First-principles data

3-atom iridium cluster adsorbed on the (2×1)-reconstructed Si(100) surface passivated by one NH2 and one H per dimer, with all NH2 aligned on one side of the row, lowest-energy configuration found, surface reaction allowed; rev-vdW-DF2 (remark: the same calculation in r2SCAN+rVV10 missed its lab check; may include a change of the surface itself; an atom lies within the surface; it reacts with the surface, and a lower structure may well be missing); energy per atom relative to the bulk metal: 0.99 eV; binding energy per atom against free atoms (positive if bound): 6.72 eV